Crystal, System, Method, Remark, Bader partial charge of rubidium [e], M_tot [μB]
rubidium interstitial in amorphous Si3N4, "in the +1 charge state, mean over the most stable site of each cell", r²SCAN, a learned potential made the glass; the guest binds to a flaw of the glass in some cells, 0.79, 0